First-principles data

- (010)-oriented AlCoCu2 surface (C2/m, #12), 5.4 Å film: PBEsol calculated Eg 0.00 eV
- (11-20)-oriented Co4Cu3 surface (R-3m, #166), 6.2 Å film: PBEsol calculated Eg 0.00 eV
- (110)-oriented CaGa5Sc4 surface (P4/mmm, #123), 9.5 Å film: r2SCAN-L calculated Eg 0.00 eV
- Ag2BaZn2 (I4/mmm, #139): HSE06 calculated Eg 0.00 eV